Simulation summary

Formula; Symmetry; Case; Method; Result
RbNaPb2P2; #156; -; DFT-PBEsol; V/N 29 A^3/atom
Ni4Cu3Ag2; #44; -; DFT-PBEsol; "density of states within about 0.2 eV of the Fermi energy 1.074 states/eV per atom; spin polarisation near the Fermi level -33.43 %; largest on-site spin moment 0.177 μ_B"
Ti2Ir2Zn; P4/mbm; -; MACE-MPA-0 (machine-learned potential); "G_Hill 30.18 GPa; isotropic Young's modulus in the Voigt–Reuss–Hill (VRH) scheme 84.25 GPa; single-crystal elastic constant C11 149.6 GPa; single-crystal elastic constant C12 143.8 GPa; single-crystal elastic constant C13 92.71 GPa; single-crystal elastic constant C33 265.3 GPa"
CoNi12Ag3; #123; -; DFT-PBEsol; heat of formation 0.2 eV/atom
IrRh6In; #123; -; DFT-PBEsol; theoretical E_gap 0.0 eV
LaSnSbO6; #162; -; DFT-HSE06; V/N 14 A^3/atom
C7H6ClNO2; P-1; at 3 GPa; DD-r2SCANH; theoretical E_gap 5.9 eV
tetragonal BaWO4; -; +4.5% [001]/[110] shear strain; DFT-r2SCAN; "total energy per atom referenced to zero strain 3.052 meV/atom; shearing stress 1.271 GPa"